TiAuAl in I4mm, tetragonal | r²SCAN | cell length a: 2.943 angstrom | c-axis lattice parameter: 11.20 angstrom
Co$_{6}$AlSi in P4/mmm, tetragonal, neutral vacant cobalt site (VCo) (next to 8 Co and 4 Si), 32-atom supercell | GGA-PBEsol | mean outward NN displacement Δr around the defect: -0.039 angstrom | greatest distance moved by any host atom: 0.075 angstrom
MgNi$_{2}$P$_{2}$ in I4/mmm, tetragonal, aluminum-for-nickel substitution (AlNi), 1 in every 10 substituted | r²SCAN | substitution energy: 1.4 eV
TiTa$_{2}$Nb$_{5}$ in I4/mmm, tetragonal, zirconium-for-titanium substitution (ZrTi), 1 in every 4 substituted | r²SCAN | substitution energy: 0.2 eV
LiSnS$_{2}$ in R$\bar{3}$m, rhombohedral, (10$\bar{1}$0) slab, film 4.3 angstroms in thickness | WC (remark: doubtful: a label or description may not fit the structure that was computed) | ionization potential (IP): 5.4 eV
CaWO4 in I41/a, Sc substituting for Ca, 1 in 8 | r²SCAN+rVV10 | total magnetic moment per cell: 1 μB | largest atomic spin magnetic moment: 0.192 μB
V2Ni3 in Cmcm, (001) surface, 8.2 Å film | HSE06 | calculated E$_{g}$: 0.0 eV
TaMo$_{4}$Se$_{10}$ in P1, triclinic, two-dimensional (2D) nanosheet, 1 monolayer | rVV10 | calculated E$_{g}$: 0.0 eV
CsAlCl$_{4}$ in Pnma, orthorhombic, (100) slab, film 17.5 angstroms in thickness | LDA | calculated E$_{g}$: 4.8 eV
Ti$_{3}$GaC in P4/mbm, tetragonal | MACE-MPA-0 (machine-learned potential) | E$_{form}$: -0.7 eV/atom
CoBr2 in P-3m1, sheet, 1 layer | r²SCAN | ionization potential (IP): 6.6 eV
MgHg$_{2}$ZnTe$_{4}$ in R3m, rhombohedral, bismuth-for-tellurium substitution (BiTe) (next to 3 Hg and 1 Zn), 1 in every 16 substituted | rMS-RPBEl (remark: doubtful: the moment doesn't fit the electron count, so bands are partly filled on this k-mesh) | calculated highest occupied to lowest unoccupied eigenvalue gap: 0.000 eV
chalcopyrite AgAlSe$_{2}$ | r²SCAN | cell length a: 6.003 angstrom | c-axis lattice parameter: 10.93 angstrom; vs experimental value: a = 5.968, c = 10.77 Å (chalcopyrite, 298 K)
Y$_{4}$BiTe$_{3}$ in Cmmm, orthorhombic | HSEsol+SOC | V/N: 29 A^3/atom
CuPSe in Pnma, (001) surface, 8.0 Å film | r²SCAN | ⟨d$_{NN}$⟩: 2.204 angstrom | separation of the film's two opposite outermost atomic planes: 7.075 angstrom | shortest nearest-neighbor distance: 2.155 angstrom
MgCN$_{2}$ in P6$_{3}$/mmc, hexagonal, (11$\bar{2}$0) slab, film 6.5 angstroms in thickness | r²SCAN | electron affinity: 1.8 eV